Calculated properties

Cu₁₂VAs₃S₁₆ [R3c] / r²SCAN / density: 4.45 g/cm³ / energy above competing phases: 22 meV/atom / cohesive energy: 3.74 eV/atom
SmCr₂Si₂ [I4/mmm] / GGA-PBEsol / density: 6.36 g/cm³ / energy above competing phases: 122 meV/atom / states at Fermi level: 0.31 per eV per atom
NdW2O7 [I4/mmm] / r²SCAN / density: 8.38 g/cm³ / energy above competing phases: 113 meV/atom / states at Fermi level: 0.10 per eV per atom
Ti₂Ru₂Si [P6₃/mmc] / r²SCAN / density: 7.73 g/cm³ / energy above competing phases: 64 meV/atom / cohesive energy: 6.16 eV/atom
Zn₄TiO₅ [P-6m2] / r2SCAN+U / density: 5.27 g/cm³ / energy above competing phases: 193 meV/atom / states at Fermi level: 0.21 per eV per atom
GaSiBO₅ [Cmcm] / r²SCAN / density: 4.23 g/cm³ / energy above competing phases: 202 meV/atom / cohesive energy: 5.88 eV/atom
MgTiCo₂B₈ [Amm2] / r²SCAN / density: 4.66 g/cm³ / energy above competing phases: 85 meV/atom / cohesive energy: 5.82 eV/atom / states at Fermi level: 0.28 per eV per atom
YFeInGaN4 [P21] / r²SCAN / density: 5.80 g/cm³ / energy above competing phases: 110 meV/atom / cohesive energy: 4.75 eV/atom